Q: What does r2SCAN give for SrYS2 [R-3m, no. 166]?
A: The average volume of strontium atoms by Bader partitioning is 18.4 Å^3, the average volume of yttrium atoms by Bader partitioning is 15.6 Å^3 and the average volume of sulfur atoms by Bader partitioning is 30.5 Å^3.

Q: What does r2SCAN give for La4RuIn12 [Im-3m, no. 229]?
A: The average Bader charge of La is 1.29 e, the average Bader charge of Ru is -0.83 e and the average Bader charge of In is -0.36 e.

Task: estimate the r2SCAN result for AgAu2Zn [P4/mmm, no. 123].
Answer: computed SOC-corrected band gap 0.00 eV

Q: What does r2SCAN give for La2GeN [Cmcm, no. 63]?
A: The distance between the nearest lanthanum and nitrogen atoms is 2.35 Å and the Ge–Ge nearest-neighbor distance is 2.56 Å.

Q: What does r2SCAN give for Ca5PaN5 [C2/m, no. 12]?
A: The volume per atom is 17 A^3/atom.

Q: What does r2SCAN give for NiPd4Au2 [Cmmm, no. 65]?
A: The largest sphere-integrated spin magnetic moment is 1.12 μB.

Task: estimate the r²SCAN shifted to the HSE06 gap result for RbScCr2O8 [Pnma, no. 62].
Answer: refractive index n along [100] at λ = 589 nm 2.09, index of refraction for b-polarized light (589 nm) 2.10 and refractive index n in the crystallographic c direction at λ = 589 nm 2.08

Task: estimate the r²SCAN shifted to the HSE06 gap result for RbCa2IO6 [Pnnm, no. 58].
Answer: long-wavelength index of refraction 1.76, high-frequency dielectric constant ε∞ 3.08, index of refraction at 589 nm 1.78, birefringence in the long-wavelength limit 0.016, Δn(589 nm) 0.016 and constringence 48

Q: What does r2SCAN give for BaLaPd4Sn2 [P-6m2, no. 187]?
A: The interband ε2 averaged over 800–2500 nm is 15.

Q: What does r2SCAN give for Y2RhZn2 [C2/c]?
A: The L* is 77, the a* coordinate in CIELAB color space is 2, the CIELAB yellow-blue coordinate b* is -1 and the C*ab is 2.

Q: What does r²SCAN+rVV10 give for K4HgBr6 [P4/mnc, no. 128]?
A: The formation energy relative to the convex hull is 0.0 meV atom⁻¹, the energy of cohesion is 2.81 eV atom⁻¹, the mass density is 4.08 g/cm3 and the E_form (SOC) is -1.599 eV atom⁻¹.

Q: What does r2SCAN give for CaPt3Ga2 [P6/mmm, no. 191]?
A: The interband part of Im ε(ω) at a photon energy of 0.5 eV is 35, the interband part of Im ε(ω) at a photon energy of 0.75 eV is 55, the interband part of Im ε(ω) at a photon energy of 1 eV is 39, the interband part of Im ε(ω) at a photon energy of 1.25 eV is 22, the interband part of Im ε(ω) at a photon energy of 1.5 eV is 19 and the interband part of Im ε(ω) at a photon energy of 2 eV is 11.

Q: What does r²SCAN+rVV10 give for Ba3Bi2S7 [C2/m]?
A: The conduction-band effective mass at 11° from [101] is 0.49 m0, the electron effective mass me* along the b direction is 0.80 m0 and the conduction-band effective mass at 10° from [10−1] is 2.1 m0.

Task: estimate the r2SCAN result for Hf2Zn [I4/mmm, no. 139].
Answer: interband ε2 averaged over 800–2500 nm 20

Q: What does r2SCAN give for Y6MgAl3 [P21/m, no. 11]?
A: The bulk modulus B is 51 GPa.

Q: What does r2SCAN give for BaAgGa [P213, no. 198]?
A: The interband part of Im ε(ω) at a photon energy of 0.5 eV is 58, the interband part of Im ε(ω) at a photon energy of 0.75 eV is 37, the interband part of Im ε(ω) at a photon energy of 1 eV is 28, the interband part of Im ε(ω) at a photon energy of 1.25 eV is 25, the interband part of Im ε(ω) at a photon energy of 1.5 eV is 25 and the interband part of Im ε(ω) at a photon energy of 2 eV is 21.

Task: estimate the r²SCAN shifted to the HSE06 gap result for La2H4S [R-3m, no. 166].
Answer: refractive index at 589 nm (E ⊥ c) 2.60 and refractive index n in the crystallographic c direction at λ = 589 nm 2.52

Task: estimate the r2SCAN result for CuInSeS [R3m, no. 160].
Answer: average volume of copper atoms by Bader partitioning 15.1 Å^3, average volume of indium atoms by Bader partitioning 20.5 Å^3, average volume of selenium atoms by Bader partitioning 29.0 Å^3 and average volume of sulfur atoms by Bader partitioning 27.4 Å^3

Task: estimate the r²SCAN+rVV10 result for C25H34O3 [P1, no. 1].
Answer: number of electrons in occupied 2p states per C atom 2.9, occupied C 2p band centre relative to the VBM -4.57 eV, number of electrons in occupied 1s states per H atom 0.7, occupied H 1s band centre relative to the VBM -5.02 eV, number of electrons in occupied 2p states per O atom 4.3 and occupied O 2p band centre relative to the VBM -4.57 eV

Q: What does r2SCAN give for Ca6CuGa5 [Cmmm, no. 65]?
A: The single-crystal elastic constant C44 is 40.0 GPa, the single-crystal elastic constant C55 is 42.2 GPa and the single-crystal elastic constant C66 is 8.7 GPa.

Task: estimate the r²SCAN+U result for Fe5O2F8 [P21/c, no. 14].
Answer: E_VBM − E_VBM(opposite spin) 0.80 eV and onset of opposite-spin states above the bottom of the conduction band 1.88 eV

Task: estimate the r2SCAN result for Zr2NbMoC4 [R3m, no. 160].
Answer: plasma energy 3.62 eV, square root of the mean-square Fermi velocity 4.69 ×10⁵ m/s, product of resistivity and mean free path 18.9 ×10⁻¹⁶ Ω m², minimum plasma frequency 3.55 eV, maximum Drude plasma frequency 3.66 eV and ρ × λ (best axis) 17.9 ×10⁻¹⁶ Ω m²

Q: What does HSE06 give for MgB2O4 [Pbcn, no. 60]?
A: The computed smallest direct gap is 7.34 eV and the computed SOC-corrected band gap is 7.04 eV.

Task: estimate the r2SCAN result for InGeF7 [P21].
Answer: energy separation ΔE to the next valence band 0.03 eV